First-principles data

formula, symmetry, case, theory, highest stable charge [e], lowest stable charge [e]
ordered In0.25Al0.75P, P-43m, "bismuth incorporated on the indium sublattice (Bi_In), chemically ordered alloy", DFT-HSE06, 2, 0.00